DFT results

At the HSE06 on r²SCAN geometries level, an O atom (bonded to 3 In; 2.94 Å from the defect) at an O vacancy (charge +2; the missing O was bonded to 3 In; nearest metals In at 2.3 Å, In at 2.5 Å, In at 3.0 Å, In at 3.2 Å and In at 3.5 Å) in amorphous In-Ga-Zn-O (In:Ga:Zn = 10:1:1) (remark: such values missed their lab check; a learned potential made the glass) shows a C_Q(¹⁷O) of 5.47 MHz. At the r²SCAN+rVV10 level, the reaction Si-O + HF → Si-F + H-O of one molecule with one Si-O bond in amorphous SiOₓ with x = 1.75 (modelled as Si40O70) (at one 1.65 Å bond picked for a low transition state, with the attacked Si bonded to 3 O and 1 Si, and the leaving O to 2 Si at an angle of 135° to the bond, with the molecule beside it, before it reacts) (remark: the glass is a bond-switching model) shows a Bader atomic charge Q of the attacked silicon centre of 2.44 e, a q_Bader(leaving O) of -1.63 e, a Bader charge on the F atom of the molecule of -0.81 e and an AIM charge on the hydrogen atom being transferred of 0.76 e. According to optB88-vdW//rev-vdW-DF2, Rh(211) with adsorbed CH3CH2CH3 (remark: the same calculation in rev-vdW-DF2 missed its lab check on binding energies) has a harmonic Gibbs free energy of adsorption at 10 Pa and 200 °C of 0.56 eV, a harmonic Gibbs free energy of adsorption at 10 Pa and 300 °C of 0.79 eV and a harmonic Gibbs free energy of adsorption at 10 Pa and 400 °C of 1.02 eV. At the DFT-r2SCAN level, Al on Si's site next to interstitial O in beta-Si3N4 in P63/m (in its lowest form at each charge) (remark: the supercell may bias an open shell's anisotropy; not checked against measurements) shows a linear strain dependence of the formation energy under in-plane biaxial tension on (001), defect charge +1, Fermi level pinned at the valence band edge of -175 meV/%, a minimum ∂E_form/∂ε over orientations, uniaxial tension along [100] with lateral relaxation, charge state +1, Fermi level at Ev of -58 meV/% and a max. dE_f/dε over orientations (uniaxial stress ∥ [100], tensile ε > 0, q = +1, EF = E_VBM) of -44 meV/%. According to PBEsol on HSE06 geometries, a B substitutional on Hf (B_{Hf}) in m-hafnium oxide (charge +1, spin 1, about C1 symmetry, nucleus: Hf with 7 O at 2.03 to 2.20 Å, 4.39 Å from the atom with the most spin) (remark: a lower, rearranged state exists) has a Voronoi atomic spin population ρ of -0.011 electrons. According to r²SCAN on r²SCAN+rVV10 geometries, an N atom (bonded to 2 C and Al; one of 3 alike) of gaseous tris(diethylamido)aluminium (Al(NEt2)3) (isolated molecule) has a N Bader charge (ground state) of -1.52 e and a final-state Bader charge of N, including the core-hole charge of -1.31 e. At the a collision-limit estimate on r²SCAN-D4//PBE0-D3(BJ) level, the gas-phase reaction Si(NCO)(NMe2)3 → Si(NMe2)3 + NCO (remark: not checked against measurements) shows a log₁₀ of the upper-bound high-pressure-limit rate coefficient in s⁻¹ at 200 °C of -36.3, a log₁₀ of the upper-bound high-pressure-limit rate coefficient in s⁻¹ at 300 °C of -26.6 and a log₁₀ of the upper-bound high-pressure-limit rate coefficient in s⁻¹ at 400 °C of -19.8. At the RPBE//r²SCAN+rVV10 level, the etch step *Re + *F → ReF(g) (the Re is an adatom, and takes F from the terrace) on (0001) surface of rhenium carrying 1.0 F per nm² on the terrace (in-plane supercell area: 1.05 nm2) (remark: not checked against measurements) shows a ΔE to the adsorbed final state, prior to desorption of -1.33 eV. At the a collision-limit estimate on CCSD(T)//PBE0-D3(BJ) with Lindemann falloff level, the gas-phase reaction Al(N(CH3)2)2(EtCp) → Al(N(CH3)2)(EtCp) + N(CH3)2 (remark: not checked against measurements) shows a log10 of the upper limit to the rate constant in s⁻¹ at 300 °C in 100 Pa of N2 of -12.0. According to r²SCAN+rVV10, Mo substitutional at the W site of freestanding single-layer 2H-WSe2 (remark: a lower bound, as the guest's own compounds aren't counted; not checked against measurements) has a neutral dopant formation energy in W-rich conditions with bcc Mo as the dopant reference of -0.44 eV and a neutral dopant formation energy in Se-rich conditions with bcc Mo as the dopant reference of -2.06 eV. At the r²SCAN molecular dynamics level, one impact of a neutral 5 eV Ar atom on (0001) facet of a graphite crystal (projectile launched 45° from the normal, aimed to miss one top-layer carbon atom by 1.47 Å and another by 0.92 Å, 0 K substrate, depths taken from the highest host atom, negative above it) (remark: one trajectory, not a mean) shows a shortest projectile–atom distance in the 1.3 fs snapshot of 3.51 Å, a shortest projectile–atom distance in the 15.6 fs snapshot of 3.06 Å, a shortest projectile–atom distance in the 28.6 fs snapshot of 2.73 Å, a shortest projectile–atom distance in the 44.2 fs snapshot of 2.39 Å, a shortest projectile–atom distance in the 49.4 fs snapshot of 2.35 Å and a shortest projectile–atom distance in the 62.4 fs snapshot of 2.50 Å. According to RPBE on rescaled r²SCAN geometries, an O interstitial defect (O_{i}) in platinum dialuminide (PtAl2) in Fm-3m (O incorporated from H2O with loss of H2, at its preferred site coordinated to 2 Al and 1 Pt) (remark: not checked against measurements; a lower, broken-up form of the interstitial isn't counted) has a solution energy without ZPE correction of 1.11 eV and an impurity solution energy after r2SCAN zero-point correction of 0.89 eV. At the PBEsol (partly with r²SCAN force constants) + T-matrix and Boltzmann transport level, a Zr substitutional on Al (Zr_{Al}) in zinc blende aluminum phosphide in F-43m (q = +1, n_def = 1 × 10²⁰ cm⁻³, no scattering by free carriers) (remark: the same calculation in r2SCAN missed its lab check on dopants that give free carriers; from a small supercell, whose images affect the defect strongly) shows an average inverse relaxation time for phonon-defect scattering at 1 THz (mass term only) of 0.29 ns⁻¹, an average inverse relaxation time for phonon-defect scattering at 1.5 THz (mass term only) of 2.2 ns⁻¹, an average inverse relaxation time for phonon-defect scattering at 2 THz (mass term only) of 14 ns⁻¹, an average inverse relaxation time for phonon-defect scattering at 3 THz (mass term only) of 120 ns⁻¹, an average inverse relaxation time for phonon-defect scattering at 4 THz (mass term only) of 47 ns⁻¹ and an average inverse relaxation time for phonon-defect scattering at 6 THz (mass term only) of 34 ns⁻¹. According to rev-vdW-DF2//r²SCAN+rVV10, N-adsorbed Mo(100) (θ = 5.1 N/nm², initially adsorbate-free surface) (in-plane supercell area: 0.79 nm2) (remark: r2SCAN+rVV10 missed its lab check on level shifts; r2SCAN+rVV10's magnetism here may be an artefact) has a φ of 3.81 eV and a Φ(modified) − Φ(unmodified) of -0.54 eV. At the HSE06 + Boltzmann transport with a constant relaxation time level, Hf4CuSi4 in C2/m (r2SCAN-relaxed structure, b < c < a) (remark: the same calculation in r2SCAN missed its lab check on Hall coefficients for a constant mean free path) shows a 295 K ordinary Hall coeff. (low field, avg. over directions, − for electrons, + for holes) of 8.15 ×10⁻¹⁰ m³/C. According to HISS, oxygen vacancy (V_O) in the vicinity of the Al2O3/Si(001) interface (3.8 Å into the amorphous Al2O3 from interface 2, the lower (001) face of Si against Al2O3, at a site bonded to 3 Al, Fermi level at the VBM of Si, against O2 molecules) (remark: one site in one model; includes a wider rearrangement of the stack; not converged with the cell's size; an unsure charge correction; a lower structure may be missing; not checked against measurements) has a ΔEf, charge state +2 of 5.15 eV. According to rev-vdW-DF2, SiBrI adsorbed on the (10-12) facet of TaSi2 with Si as the terminating layer (remark: this method missed its lab check; some starts fell apart, so it may be short-lived) has a reaction energy of formation from gaseous HBr, SiH4, HI and H2 of -2.33 eV. At the HSE06-D3(BJ)//r²SCAN+rVV10 level, the etch step H2O2(g) → H2O (near the surface, with no covalent bond to it) + O (on its neighbour Si and the site's own Si), with the surface's Si-Si (the named bond) parted (the first reaction of H2O2 near the Si-Si back bond of (*Si)SiF3; once the site has reacted with 2 HF) on mono-H-terminated Si(100)-(2×1) (one H bonded to each dimer atom) (in-plane supercell area: 1.18 nm2) (remark: r2SCAN+rVV10 missed its lab check on barriers; another bond may react more easily) shows an energy barrier from the adsorbed state of 0.95 eV, a saddle-point energy relative to the separated reactants of 0.64 eV, an Ea,rev of 6.18 eV and an overall energy barrier (largest energy rise from any state to any later state) of 0.95 eV. At the rev-vdW-DF2//PBE0-D3(BJ) level, the gas-phase reaction Pt(acac)2 → Pt(CH3C(O)CHCO)(acac) + CH3 (acac: acetylacetonate) (remark: not checked against measurements) shows an enthalpy of reaction at 298 K of 300.2 kJ mol⁻¹. At the RPBE on r²SCAN+rVV10 geometries level, one Au adatom on free-standing monolayer 1H-MoS2 with one Mo replaced by Nb (remark: the same calculation in r2SCAN+rVV10 missed its lab check) shows an E_bind at the most favourable binding site, free-atom reference, positive when bound of 1.11 eV, a saddle-point energy for permeation relative to the free atom of 5.67 eV, an energy relative to an adatom on the pristine sheet at its deepest site of -0.78 eV and a transition-state energy of through-layer migration, adatom on the pristine layer as reference of 6.00 eV. According to LAK on r²SCAN geometries, an O atom (bonded to 1 In and 2 Ga; 2.72 Å from the defect) at interstitial H (charge -1; as H on metal; nearest metals Ga at 1.5 Å, Ga at 3.0 Å, In at 3.0 Å, Ga at 3.1 Å and Ga at 3.2 Å) in amorphous oxide of In and Ga in the atomic ratio 3:1 (remark: such values missed their lab check; a learned potential made the glass; usually not the lowest form at this charge) has a C_Q(¹⁷O) of 4.07 MHz. According to harmonic transition-state theory on optB88-vdW//rev-vdW-DF2, the surface reaction CH2CO(ads) + O(ads) → CHCO(ads) + OH(ads) on Ru(10-15) (remark: the same calculation in rev-vdW-DF2 missed its lab check on barriers; a lower path, on which other bonds change too, may exist) has a log10 of the forward rate constant in s⁻¹ at 200 °C, per site at unit coverages of -3.5, a log10 of the forward rate constant in s⁻¹ at 300 °C, per site at unit coverages of -0.6, a log10 of the forward rate constant in s⁻¹ at 400 °C, per site at unit coverages of 1.5 and a log10 of the reverse reaction rate per site in s⁻¹ at unit coverages and 300 °C of -0.9. According to r²SCAN+rVV10 with spin–orbit coupling, Al adatom defect on a suspended 1T-SnSe2 monolayer (remark: a shallow level, mostly set by the cell's size; depends on the cell's size; such values missed their lab check) has a (0/+) CTL above the VBM of 0.73 eV, a (0/+) CTL below the CBM of 0.34 eV and a (+1/0) charge transition level relative to the vacuum level of -5.56 eV. According to ωB97X-D3(BJ), an intermediate in the gas-phase exchange of ligands between NbCl5 and Al(CH3)3 to give Nb(CH3)Cl4 and Al(CH3)2Cl (singlet state, after bond formation but before bond cleavage) has a distance between the Nb and Cl atoms whose bond is broken in the reaction of 2.56 Å, a niobium-chlorine bond order from Mayer analysis for the bond that the reaction breaks of 0.59, a distance between the Al and C atoms whose bond is broken in the reaction of 2.16 Å, an aluminum-carbon bond order from Mayer analysis for the bond that the reaction breaks of 0.44, a Nb-C bond distance (bond that forms during the reaction) of 2.33 Å and a niobium-carbon bond order from Mayer analysis for the bond that the reaction forms of 0.76.